1. BeTe [F-43m]: PBEsol, with HSE06's band energies percentage of hole resistivity due to acoustic phonon scattering (rounded to the nearest 5%) 30 %, τm (holes) 120 fs, mobility of holes along the most favourable axis, computed using full matrix elements 520 cm²/Vs, thermopower magnitude at a hole density of 10¹⁸ cm⁻³ from the same model 380 μV K⁻¹, HSE06 valence-band density-of-states mass 0.64 m₀, weighted hole mobility μ(m*_DOS/me)^(3/2) 260 cm²/Vs